Computed values

DFT-PBEsol run on N impurity in a Σ3(110) twist boundary of BCC W, 1.17 solute atoms per nm² (remark: the same calculation in r2SCAN missed its lab check) finished: segregation energy from its most stable site in bulk W (negative if bound) (most stable site) = -1.67 eV